At the LAK on r2SCAN geometries level, an O atom (bonded to 1 In, 2 Ga and 1 Zn at 1.89 to 2.53 Å) in amorphous 2:1:3 indium-gallium-zinc oxide (quenched sample no. 6, free of defects) (remark: such values missed their lab check; a learned potential made the glass) shows a C_Q(¹⁷O) of -4.06 MHz.
At the PBEsol at r2SCAN's lattice level, the nitrogen–nitrogen complex (N_O–N_O) in rhombohedral lanthanum aluminium oxide in R3̄c (q = +2, point group C1) shows a N–N bond length at the defect of 1.285 Å.
At the RPBE on r2SCAN geometries level, titanium-site magnesium (Mg_Ti) in Ti₂AlC in P6₃/mmc (remark: not checked against measurements) shows a solution energy of Mg relative to bulk Mg and bulk Ti of 2.43 eV.
At the r2SCAN level, Ga-site-doped GaP (F-43m) with 7.7×10²⁰ In atoms per cm³ (3.12% of that sublattice) (non-SOC calculation, ordered array of neutral impurities, host at its undoped r2SCAN lattice constants) (remark: the same calculation in HSE06 missed its lab check) shows a calculated doping-induced band gap change between the host-like band edges of 0.006 eV.
At the PBEsol at r2SCAN's lattice level, the zirconium–nitrogen complex (Zr_La–N_O) in hexagonal lanthanum sesquioxide (charge -2, at a 6-fold site of O, Cs symmetry, local vibrational mode: the only one, mainly a stretch of Zr-N) (remark: its lab check passed, but had no case like this) shows an ω_harm of 576 1/cm.
At the rev-vdW-DF2//r2SCAN+rVV10 level, the reaction Hf* + 4 F* + 4 Hacac(g) → Hf vacancy + Hf(acac)4(g) + 4 HF(g) at a top Hf atom (originally bonded to 6 F) on (1̄11) HfF₄ (1.78 nm^2 surface supercell) (remark: r2SCAN+rVV10 missed its lab check on which materials etch) shows an energy change of the overall reaction per etched atom of 2.70 eV.
At the r2SCAN level, Zr on Ga's site next to a vacancy of O in beta-Ga2O3 in C2/m (on the Ga site with 6 O neighbours at a mean 2.00 Å and the O site with 4 Ga neighbours at a mean 2.01 Å, net spin 1 μB at charge +2 and 0 μB at charge +1, in a metastable form at charge +2 and +1) (remark: one charge is never the lowest (negative U); the pair isn't bound at some charges; the host also self-traps holes; such energies were too low in their lab check) shows a vertical emission energy for radiative capture of a hole by the defect in charge state +1 of 0.36 eV and a vertical photoionisation energy for hole release from charge state +2 of 2.56 eV.
At the rev-vdW-DF2 level, an ordered monolayer of the amine C12H27N (R-NH2 → RNH2*, R = dodecyl) on bare monoclinic ZrO₂(001) substrate (2-molecule cell, 2.48 molecules/nm²) (remark: this kind of calculation missed its lab check; such changes were mostly too negative; the surface may rebuild to a lower form; includes a rearrangement of the surface) shows a ΔWF upon coating (vacuum-level offset, band bending not included) of -1.46 eV.
According to HSE06-D3(BJ)//r2SCAN+rVV10, the reaction Ti(dmae)2* + Hdmae(g) → Ti(dmae)3* + H* (on O) (dmae = 2-dimethylaminoethoxide) at a top Ti atom (originally bonded to 5 O) on bare rutile TiO2(110) (1.15 nm² cell) (remark: not checked against measurements; a state may be metastable; crowded by its periodic images; sensitive to the slab's thickness) has a reaction energy of the ligand's uptake of -1.48 eV.
According to PBEsol, diffusion of the pair of substitutional Pd and a vacancy on Ni sites in bulk CsCl-type NiAl (remark: not checked against measurements) has an Em of 2.59 eV.
At the rev-vdW-DF2 level, the reaction NiCp2(g) + 25/2 O2(g) → Ni(s) + 10 CO2(g) + 5 H2O(g) (remark: this method missed its lab check, putting depositions too far uphill) shows a ΔE_rxn (electronic) of -53.71 eV, a ΔG_rxn (200 °C, each gas at 1 bar) of -53.96 eV, a ΔG_rxn (300 °C, each gas at 1 bar) of -54.10 eV and a ΔG_rxn (400 °C, each gas at 1 bar) of -54.24 eV.
According to ωB97M-V//ωB97X-D3(BJ), the gas-phase reaction of TaBr₅ with Al(N(CH₃)₂)3 giving Ta(N(CH₃)₂)Br₄ and Al(N(CH₃)₂)2Br by ligand exchange has an Eckart κ(T) for the highest transition state at T = 100 °C of 1, an Eckart κ(T) for the highest transition state at T = 200 °C of 1, an Eckart κ(T) for the highest transition state at T = 300 °C of 1 and an Eckart κ(T) for the highest transition state at T = 400 °C of 1.
At the PBEsol level, the band of the rock of CH3 bonded to C (mixed with the twist of CH2 bonded to C and S; the higher in wavenumber of 2 such; one mode per cell) at the reacting site after the step EtSH → SEt* + H* (EtSH dissociates at a bond to H) on bare W(110) surface (supercell cross-section 1.1 nm²) (remark: not checked against measurements; the product may have lower forms) shows an absolute IR intensity A per cell (E-field perpendicular to the surface) of 0.3 km/mol.
According to r2SCAN with semicore states, an O atom (bonded to 3 Ga at 1.86 to 2.12 Å) in amorphous Ga-Zn-O with Ga:Zn = 5:1 (quenched sample no. 8, free of defects) (remark: such values missed their lab check; a learned potential made the glass) has a C_Q(¹⁷O) of 6.01 MHz.
According to r2SCAN+rVV10, initially bare (110)-oriented rutile GeO₂ after replacement of 2.8 × 10¹⁴ O atoms/cm² with 2 Cl per atom removed (1.07 nm^2 surface supercell) (remark: sensitive to the slab's thickness) has a nbb,broken per simulation cell of 0.
According to r2SCAN+rVV10, a w-Al₀.₆₇Sc₀.₃₃N(0001) capacitor (Pt(111) electrodes, shorted, V = 0) (8 cation planes, zigzag-chain ordering, coherently strained fcc Pt, abrupt single-domain, Ti-substituted first electrode plane at the top interface, P toward the top interface) (remark: the same calculation in HSE06 missed its lab check; an electrode reconstructed) has an electron Schottky barrier height with polarization pointing away from the interface of 1.71 eV, an n-type SBH (polarization into the interface) of 0.85 eV, a φBp at the interface where P points from the electrode into the film of 1.38 eV and a hole injection barrier at the electrode to which the polarization points of 2.23 eV.
According to r2SCAN, Re in P63/mmc (in shear on (10-10) along [-12-10], other stresses relaxed) (remark: in r2SCAN the structure is unstable, or nearly so, even before it's strained) has a strain perpendicular to the slip plane at a shear strain of 1.4% of 0.0 %, a strain perpendicular to the slip plane at a shear strain of 3.5% of 0.2 %, a strain perpendicular to the slip plane at a shear strain of 7% of 0.8 %, a strain perpendicular to the slip plane at a shear strain of 10.5% of 2.0 %, a strain perpendicular to the slip plane at a shear strain of 12.2% of 2.6 % and a strain perpendicular to the slip plane at a shear strain of 14% of 3.2 %.
At the LAK on r2SCAN geometries level, an O atom (bonded to 1 In, 1 Ga and 1 Zn; 3.72 Å from the defect) at interstitial H (charge -1; as a hydroxyl; nearest metals In at 2.4 Å, In at 2.7 Å, In at 2.8 Å, Ga at 2.9 Å and In at 3.4 Å) in amorphous 10:1:1 indium-gallium-zinc oxide (remark: such values missed their lab check; a learned potential made the glass; the structure isn't a minimum in HSE06; it may ionize in a larger cell; metals trap two of the electrons, and in HSE06 such forms are almost never as stable as charge +1; includes a lasting rearrangement of the glass) shows a C_Q(¹⁷O) of 4.47 MHz.
According to PBEsol on HSE06 geometries, the silicon–magnesium complex (Si_C–Mg_C) in diamond (carbon) (charge -1, spin 1/2, about Cs symmetry, nucleus: Si with 4 C at 1.83 to 1.94 Å and 1 Mg at 2.22 Å, part of the defect, 1.94 Å from the atom with the most spin) (remark: the isotropic part lacks core polarization) has a ²⁹Si a_iso of -3.73 MHz and a ²⁹Si anisotropic HFCC A_aniso (A∥ = A_iso + 2A_aniso) of -3.17 MHz.
At the TASK level, N_O point defect close to the interface of amorphous HfO₂ on amorphous InGaZn₄O₇ (in the amorphous InGaZn₄O₇, 6.7 Å away from interface 1) (remark: one site in one model; a metastable level in HSE06; the glass itself may hold the carrier; includes a wider rearrangement of the stack; an unsure charge correction; its depth differs with its charge; the same calculation in HSE06 missed its lab check) shows an ε(+5/+4) − E_VBM, a-InGaZn₄O₇ of 0.90 eV and an ε(+4/+3) − E_VBM, a-InGaZn₄O₇ of 1.29 eV.
According to transition-state theory on RPBE//r2SCAN+rVV10, the etch step (*Si)(*SiH)2Si• + CF4(g) → (*Si)(*SiH)2SiF + CF3(g) (the dangling bond taking F from CF4) on slab of Si(110) whose top-layer atoms are each capped with one H (supercell cross-section 1.25 nm²) (remark: r2SCAN+rVV10 missed its lab check on barriers; semilocal DFT tends to lower or remove radicals' barriers) has a log base 10 of the number of barrier crossings per second per open site from the gas at 25 °C and 1 Torr of -18.2, a log base 10 of the number of barrier crossings per second per open site from the gas at 250 °C and 1 Torr of -8.9 and a log base 10 of the number of barrier crossings per second per open site from the gas at 600 °C and 1 Torr of -3.7.
At the PBEsol level, randomly distributed Mg_Al substitutional defects in copper dialuminide (CuAl₂) in I4/mcm (Al-site fraction 9%, overall site fraction 6.2/100) shows an RMS atomic displacement from lattice sites of 0.07 Å and a maximum principal strain relative to the perfect crystal at equal volume, in any cell, ±2 percentage points of 0.8 %.
According to ωB97M-V//ωB97X-D3(BJ), the gas-phase dissociation Mo(CO)5(NMe3)⁺ → Mo(CO)4(NMe3) + CO⁺ (remark: not checked against measurements; far from the other functionals) has a dissociation energy at 0 K of 8.60 eV.
At the DD-PBE0 on HSE06 geometries level, the silicon–silicon complex (Si_Hf–Si_Hf) in monoclinic hafnium(IV) oxide in P2₁/c (charge +1, spin 1/2, about C1 symmetry, nucleus: Hf with 7 O at 2.01 to 2.27 Å, 2.27 Å from the atom with the most spin) (remark: the isotropic part lacks core polarization) shows a Hf-177 isotropic HFCC of -20.6 MHz and a ¹⁷⁷Hf anisotropic hyperfine parameter b (A∥ = a + 2b) of -0.97 MHz.